DFT results

We ran DFT-PBEsol on InIr3 (Pm-3m) and found that its compression modulus is 280 GPa.
We ran PET-OMat-S (machine-learned potential) on Lu2SbBi (R-3m) and found that its compression modulus is 55 GPa.